{"formula": "Ti4CoZn3", "sg": "P4/mmm", "case": "(110) surface, 6.4 Å film", "xc": "HSE06", "remark": "doubtful", "electron work function [eV]": 4.01}
{"formula": "tetragonal Y₃Pd₂", "sg": "P4/mbm, no. 127", "case": "(100) slab, slab thickness = 7.7 Å", "xc": "MS-PBEl", "electron work function [eV]": 3.09}
{"formula": "tetragonal W₂B", "sg": "I4/mcm, no. 140", "case": "(101) slab, slab thickness = 5.4 Å", "xc": "PBEsol", "electron work function [eV]": 4.37}
{"formula": "ordered GaP₀.₅As₀.₅", "case": "(0001) thin film, ~13 Å thick, outermost Ga replaced by In", "xc": "LDA", "electron work function [eV]": 4.52}
{"formula": "MgLa₃Al", "case": "(001) thin film, ~11 Å thick ({110} of the parent tetragonal lattice)", "xc": "r2SCAN", "electron work function [eV]": 3.24}
{"formula": "hexagonal Ru₅Ni₃", "sg": "P-6m2, no. 187", "case": "(11-20) slab, slab thickness = 4.0 Å", "xc": "r2SCAN+rVV10", "electron work function [eV]": 4.49}
{"formula": "Hf2Nb2C3", "sg": "C2/m", "case": "(001) surface, 5.3 Å film", "xc": "r2SCAN+SOC", "electron work function [eV]": 3.63}
{"formula": "Ir₂O₂F₃", "case": "(001) thin film, slab thickness of about 11 Å, indexed in the ordered cell, F atoms nearest the surface replaced with Br", "xc": "GAM", "electron work function [eV]": 5.95}